{"compound": "reduced-density amorphous InGaZnO4 (ρ = 5.24 g cm⁻³)", "system": "O atom (bonded to 2 In and 1 Ga; 3.25 Å from the defect) at an O vacancy holding two H (charge 0; as two H on metals; the missing O was bonded to 2 Ga and 1 Zn; nearest metals Zn at 1.7 Å, Ga at 2.0 Å, Ga at 2.7 Å, Zn at 2.8 Å and Zn at 3.5 Å)", "method": "DFT-r2SCAN", "remark": "not checked against measurements; a learned potential made the glass; includes a lasting rearrangement of the glass; with the core hole its sign may differ", "initial-state O 1s binding-energy shift (relative to its element's mean in the defect-free film) [eV]": 0.23, "initial-state O 1s binding-energy shift (relative to the same atom without the defect) [eV]": 0.04}